DFT results

| compound | case | method | remark | ¹⁷O quadrupole coupling C_Q (eQV_zz/h) [MHz] |
|---|---|---|---|---|
| amorphous InGaZnO4 of low density (5.53 g/cm³) | O atom (bonded to 3 In and 1 Zn; 3.64 Å from the defect) at an O vacancy (charge 0; the missing O was bonded to 2 In and 1 Ga; nearest metals Ga at 1.8 Å, In at 1.8 Å, In at 2.7 Å, Ga at 2.9 Å and Zn at 3.3 Å) | LAK on r2SCAN geometries | such values missed their lab check; a learned potential made the glass | 2.13 |